- cubic diamond (C), H interstitial, neutral, 1 unpaired electron: DFT (PBEsol) (remark: from a small supercell, whose images affect the defect strongly) H–C interatomic distance (2 closest C neighbours) 1.13 Å, H–C bond-stretching force constant (2 nearest C neighbours) 6.6 eV/Å², H–C distance (3rd to 8th nearest C atoms) 1.99 Å, k_stretch(H–C) for the 3rd–8th nearest C 3.9 eV/Å²